Relaxed structures from a DFT study of Si on Hf's site next to Y on Hf's site in HfO2 (Pca21)

They can include metastable forms, forms that only their symmetry keeps from distorting, and reference structures, such as a clean host or a free molecule. Many lattices were held, and may come from another functional. Learned potentials proposed many of the starting structures, and made any amorphous part.

A supercell with the defect (30 Hf, 64 O, 1 Si and 1 Y atoms, charge -1), relaxed in r2SCAN:
96
Lattice="10.4922 0 0 0 5.0301 10.1176 5.2461 -10.0602 0" pbc="T T T"
Hf 8.052 -6.22 0.026
Hf 5.431 -3.835 0.048
Hf 10.64 -3.848 0.029
Hf 2.809 -1.157 0.025
Hf 8.025 -1.141 0.017
O 4.032 -4.833 1.236
O 6.681 -5.216 1.288
O 11.915 -5.227 1.283
O 9.314 -4.877 1.297
O 1.385 -0.192 1.275
O 4.036 0.207 1.255
O 9.266 0.192 1.262
O 6.638 -0.237 1.407
O 11.197 -7.867 1.699
O 13.859 -7.214 1.718
O 5.935 -7.863 1.78
O 8.587 -7.208 1.832
O 5.961 -2.863 1.829
O 11.189 -2.836 1.796
O 3.337 -2.173 1.823
O 8.568 -2.227 1.752
Hf 5.066 -6.192 2.52
Hf 12.923 -3.832 2.531
Hf 10.269 -1.168 2.527
Hf 2.407 1.179 2.522
Hf 10.378 -6.26 2.569
Hf 7.711 -3.884 2.557
Hf 5.027 -1.127 2.61
Hf 7.644 1.26 2.557
O 3.546 -0.035 3.639
O 6.445 -5.206 3.804
O 11.642 -5.139 3.807
O 9.064 -4.988 3.802
O 3.821 -4.828 3.782
O 11.521 -0.153 3.818
O 8.898 0.135 3.812
O 6.084 0.23 4.023
O 12.44 -7.596 4.064
O 7.136 -7.898 4.329
O 15.049 -7.191 4.31
O 7.139 -2.8 4.297
O 12.396 -2.831 4.312
O 9.754 -2.234 4.297
O 9.803 -7.508 4.372
O 4.552 -2.191 4.371
Hf 8.04 -6.26 5.099
Hf 13.284 -6.163 5.062
Hf 5.423 -3.862 5.068
Hf 10.647 -3.859 5.103
Hf 2.757 -1.187 5.063
Hf 8.067 -1.231 5.149
Hf 10.633 1.21 5.082
Si 5.299 1.259 5.143
O 4.244 0.261 6.064
O 6.666 -5.269 6.322
O 11.991 -5.125 6.318
O 9.252 -4.83 6.293
O 14.569 -4.81 6.348
O 11.967 -0.144 6.346
O 9.332 0.16 6.344
O 6.076 1.992 6.434
O 6.798 -0.395 6.476
O 11.266 -2.805 6.844
O 3.312 2.803 6.839
O 8.584 2.844 6.825
O 5.992 -2.906 6.879
O 8.677 -2.244 6.871
O 3.386 -2.096 6.872
O 0.681 2.178 6.882
Hf 5.154 -1.155 7.54
Hf 15.561 -6.193 7.603
Hf 7.739 -3.916 7.59
Hf 12.997 -3.8 7.605
Hf 10.365 -1.176 7.627
Hf 7.716 1.125 7.556
Hf 2.431 1.219 7.627
Y 5.21 3.745 7.609
O 3.856 0.191 8.749
O 6.47 -5.225 8.855
O 11.805 -5.13 8.942
O 9.092 -4.83 8.883
O 14.358 -4.824 8.864
O 6.465 -0.155 8.9
O 11.695 -0.162 8.883
O 9.073 0.194 8.873
O 7.057 2.286 9.204
O 7.183 -2.863 9.403
O 12.409 -2.785 9.354
O 4.57 -2.156 9.357
O 9.792 -2.167 9.392
O 1.88 2.187 9.402
O 9.739 2.855 9.391
O 4.471 2.805 9.504
Hf 10.652 -3.862 10.108
Hf 5.414 -3.843 10.11
Hf 13.314 -1.148 10.085

A supercell with the defect (30 Hf, 64 O, 1 Si and 1 Y atoms, charge -1), relaxed in HSE06:
96
Lattice="10.4922 0 0 0 5.0301 10.1176 5.2461 -10.0602 0" pbc="T T T"
Hf 8.054 -6.227 0.038
Hf 10.634 -3.844 0.044
Hf 2.81 -1.161 0.031
Hf 8.023 -1.144 0.021
Hf 5.432 -3.827 0.057
O 4.048 -4.846 1.235
O 6.696 -5.207 1.292
O 11.932 -5.214 1.29
O 9.331 -4.894 1.304
O 1.396 -0.181 1.276
O 4.047 0.196 1.252
O 9.277 0.177 1.259
O 6.646 -0.227 1.409
O 11.205 -7.857 1.681
O 13.87 -7.228 1.704
O 8.577 -2.241 1.739
O 5.946 -7.85 1.766
O 8.598 -7.224 1.825
O 5.97 -2.852 1.817
O 11.196 -2.823 1.79
O 3.346 -2.183 1.812
Hf 5.064 -6.196 2.524
Hf 12.921 -3.825 2.542
Hf 10.265 -1.169 2.533
Hf 2.403 1.181 2.53
Hf 10.385 -6.27 2.586
Hf 7.712 -3.883 2.566
Hf 5.024 -1.126 2.61
Hf 7.64 1.266 2.563
O 3.532 -0.05 3.632
O 6.425 -5.192 3.806
O 11.623 -5.114 3.81
O 9.045 -5.007 3.802
O 3.804 -4.841 3.783
O 11.502 -0.134 3.816
O 8.872 0.119 3.81
O 12.418 -7.557 4.027
O 6.075 0.246 4.017
O 7.127 -7.884 4.319
O 15.034 -7.209 4.295
O 7.135 -2.794 4.291
O 12.391 -2.814 4.307
O 9.748 -2.245 4.286
O 9.795 -7.517 4.373
O 4.55 -2.2 4.356
Hf 8.038 -6.265 5.112
Hf 13.282 -6.169 5.067
Hf 5.423 -3.856 5.075
Hf 10.647 -3.85 5.117
Hf 2.766 -1.189 5.072
Hf 10.638 1.217 5.093
Si 5.299 1.258 5.146
Hf 8.073 -1.242 5.161
O 4.264 0.247 6.059
O 6.677 -5.26 6.326
O 11.999 -5.121 6.322
O 9.263 -4.84 6.296
O 14.579 -4.822 6.348
O 9.348 0.148 6.347
O 11.986 -0.132 6.351
O 6.085 1.997 6.424
O 6.815 -0.392 6.485
O 11.28 -2.792 6.835
O 3.32 2.79 6.835
O 8.594 2.831 6.81
O 6.005 -2.897 6.867
O 8.694 -2.259 6.861
O 3.403 -2.113 6.857
O 0.689 2.192 6.873
Hf 5.159 -1.156 7.546
Hf 15.56 -6.194 7.611
Hf 7.741 -3.915 7.597
Hf 13 -3.798 7.61
Hf 10.368 -1.18 7.638
Hf 7.717 1.125 7.564
Hf 2.425 1.229 7.646
Y 5.21 3.743 7.614
O 3.836 0.171 8.744
O 6.46 -5.214 8.856
O 11.798 -5.124 8.946
O 9.084 -4.842 8.884
O 14.348 -4.834 8.864
O 6.45 -0.142 8.903
O 11.678 -0.148 8.891
O 9.059 0.181 8.878
O 7.048 2.297 9.193
O 12.402 -2.772 9.335
O 4.564 -2.168 9.344
O 7.178 -2.853 9.391
O 9.784 -2.179 9.381
O 1.865 2.2 9.399
O 9.728 2.844 9.378
O 4.457 2.788 9.487
Hf 10.65 -3.861 10.111
Hf 5.414 -3.838 10.114
Hf 13.314 -1.154 10.092

A supercell with the defect (30 Hf, 64 O, 1 Si and 1 Y atoms, charge -1), relaxed in PBEsol:
96
Lattice="10.4922 0 0 0 5.0301 10.1176 5.2461 -10.0602 0" pbc="T T T"
Hf 10.663 -8.88 0.007
Hf 8.046 -6.206 0.004
Hf 5.437 -3.836 0.024
Hf 10.653 -3.841 0.014
Hf 2.811 -1.145 0.014
Hf 8.037 -1.129 0.016
O 4.024 -4.832 1.237
O 4.031 0.215 1.248
O 6.662 -5.223 1.274
O 11.889 -5.216 1.274
O 9.281 -4.845 1.281
O 1.374 -0.196 1.274
O 9.251 0.219 1.279
O 6.644 -0.218 1.39
O 5.907 -7.871 1.788
O 11.192 -7.87 1.769
O 8.568 -7.194 1.825
O 13.781 -7.178 1.816
O 5.954 -2.87 1.827
O 11.178 -2.852 1.811
O 3.318 -2.178 1.804
O 8.561 -2.198 1.776
Hf 5.054 -6.19 2.517
Hf 10.332 -6.222 2.527
Hf 7.695 -3.877 2.538
Hf 12.931 -3.836 2.525
Hf 10.272 -1.164 2.526
Hf 2.399 1.178 2.517
Hf 5.021 -1.13 2.591
Hf 7.626 1.22 2.596
O 3.544 -0.039 3.612
O 6.449 -5.22 3.799
O 11.688 -5.236 3.811
O 9.086 -4.959 3.795
O 3.828 -4.837 3.79
O 11.538 -0.16 3.822
O 8.926 0.123 3.823
O 6.098 0.144 3.945
O 7.129 -7.889 4.324
O 14.993 -7.219 4.299
O 12.41 -2.854 4.314
O 7.154 -2.824 4.303
O 4.547 -2.205 4.349
O 9.78 -2.23 4.318
O 12.345 -7.845 4.376
O 9.832 -7.457 4.382
Hf 8.062 -6.259 5.087
Hf 13.284 -6.177 5.066
Hf 5.428 -3.865 5.058
Hf 10.675 -3.878 5.081
Hf 2.786 -1.172 5.053
Hf 8.081 -1.246 5.149
Hf 10.639 1.199 5.077
Si 5.531 1.362 5.103
O 4.307 0.269 6.022
O 6.663 -5.259 6.317
O 11.997 -5.126 6.319
O 9.248 -4.797 6.288
O 14.558 -4.816 6.338
O 11.98 -0.142 6.342
O 6.806 -0.319 6.415
O 9.347 0.166 6.352
O 6.025 2.02 6.608
O 11.259 -2.816 6.846
O 3.296 2.842 6.844
O 5.997 -2.871 6.86
O 8.664 -2.209 6.905
O 3.39 -2.084 6.878
O 0.682 2.178 6.876
O 8.589 2.869 6.85
Hf 5.154 -1.098 7.491
Y 10.428 -6.263 7.617
Hf 15.574 -6.186 7.598
Hf 7.731 -3.903 7.582
Hf 12.997 -3.79 7.605
Hf 10.378 -1.169 7.626
Hf 7.729 1.149 7.564
Hf 2.453 1.227 7.605
O 3.874 0.212 8.752
O 6.479 -5.214 8.852
O 11.812 -5.125 8.945
O 9.096 -4.798 8.887
O 14.368 -4.808 8.863
O 6.484 -0.164 8.873
O 11.724 -0.161 8.878
O 9.098 0.206 8.873
O 7.096 2.261 9.269
O 7.18 -2.861 9.408
O 12.412 -2.785 9.373
O 4.561 -2.133 9.384
O 9.809 -2.144 9.418
O 1.888 2.193 9.389
O 9.76 2.88 9.404
O 4.486 2.829 9.509
Hf 5.412 -3.83 10.103
Hf 13.317 -1.139 10.087

A supercell with the defect (30 Hf, 64 O, 1 Si and 1 Y atoms, charge -1), relaxed in RPBE:
96
Lattice="10.4922 0 0 0 5.0301 10.1176 5.2461 -10.0602 0" pbc="T T T"
Hf 5.437 -3.838 0.017
Hf 2.812 -1.148 0.002
Hf 8.039 -1.128 0.012
O 4.011 -4.819 1.232
O 4.019 0.229 1.244
O 6.648 -5.236 1.264
O 11.877 -5.23 1.26
O 9.27 -4.828 1.27
O 1.364 -0.211 1.263
O 9.237 0.238 1.275
O 6.635 -0.231 1.384
O 5.892 -7.891 1.813
O 11.179 -7.885 1.785
O 8.553 -7.175 1.845
O 13.766 -7.161 1.842
O 11.168 -2.869 1.826
O 3.306 -2.164 1.821
O 8.547 -2.181 1.798
O 5.939 -2.887 1.851
Hf 5.057 -6.188 2.512
Hf 10.333 -6.221 2.518
Hf 7.697 -3.88 2.531
Hf 12.933 -3.842 2.516
Hf 10.274 -1.164 2.518
Hf 2.406 1.173 2.509
Hf 5.025 -1.131 2.589
Hf 7.626 1.219 2.591
O 3.572 -0.01 3.623
O 11.704 -5.255 3.8
O 6.47 -5.24 3.792
O 9.105 -4.944 3.79
O 3.845 -4.821 3.783
O 11.56 -0.178 3.811
O 8.949 0.144 3.815
O 6.12 0.119 3.958
O 15.007 -7.201 4.322
O 12.421 -2.869 4.329
O 7.164 -2.836 4.316
O 9.786 -2.208 4.338
O 1.898 2.152 4.344
O 9.848 -7.458 4.398
O 4.559 -2.189 4.374
O 7.112 2.186 4.415
Hf 2.785 -1.167 5.04
Hf 8.067 -6.262 5.077
Hf 13.284 -6.174 5.062
Hf 5.429 -3.871 5.05
Hf 10.671 -3.877 5.069
Hf 8.061 -1.224 5.127
Hf 10.638 1.191 5.064
Si 5.543 1.356 5.121
O 4.272 0.298 6.037
O 6.65 -5.269 6.306
O 11.981 -5.136 6.31
O 9.235 -4.78 6.279
O 14.544 -4.802 6.33
O 11.956 -0.16 6.325
O 9.322 0.185 6.339
O 6.772 -0.304 6.391
O 6.003 2.019 6.637
O 5.975 -2.883 6.881
O 11.235 -2.833 6.869
O 8.632 -2.18 6.917
O 3.363 -2.061 6.902
O 0.668 2.155 6.895
O 3.277 2.87 6.869
O 8.571 2.892 6.878
Hf 5.147 -1.099 7.491
Y 10.423 -6.251 7.605
Hf 15.579 -6.187 7.591
Hf 7.729 -3.899 7.575
Hf 12.994 -3.794 7.598
Hf 10.371 -1.162 7.61
Hf 2.47 1.211 7.574
Hf 7.728 1.153 7.559
O 6.492 -5.227 8.843
O 3.896 0.234 8.752
O 11.819 -5.141 8.932
O 9.108 -4.783 8.875
O 14.381 -4.795 8.855
O 6.501 -0.18 8.862
O 11.746 -0.18 8.858
O 9.115 0.224 8.862
O 7.12 2.239 9.3
O 7.194 -2.876 9.431
O 12.432 -2.81 9.402
O 4.578 -2.114 9.406
O 9.825 -2.128 9.432
O 1.917 2.17 9.399
O 9.783 2.899 9.427
O 4.518 2.858 9.529
Hf 10.665 -3.854 10.116
Hf 5.413 -3.833 10.1
Hf 8.049 -1.172 10.112
Hf 13.316 -1.137 10.081
Hf 10.664 1.186 10.115
